Calculated properties

rev-vdW-DF2 gives the NO adsorbate on the silicon-terminated (111) face of CoSi₂ already covered by 16.1 additional silicon atoms per square nanometer (slab cell with a surface area of 1.12 nm²) a shortest N–Si bond length between adsorbate and surface of 1.75 angstrom, a shortest O–Si bond length between adsorbate and surface of 1.74 angstrom and an adsorbate N–O bond length of 1.49 angstrom.
rev-vdW-DF2 predicts that SiCl2N(C(CH3)(NCH3))(CH3) adsorbed on Ni/Si-terminated NiSi(010) (axes b < a < c) has a shortest N–Si bond length between adsorbate and surface of 1.75 angstrom, a shortest C–Si bond length between adsorbate and surface of 1.98 angstrom, a shortest N–Ni bond length between adsorbate and surface of 2.17 angstrom, a shortest Si–Ni bond length between adsorbate and surface of 2.22 angstrom, a largest C-N bond length inside the adsorbate of 1.54 angstrom and an adsorbate C–C bond length of 1.53 angstrom.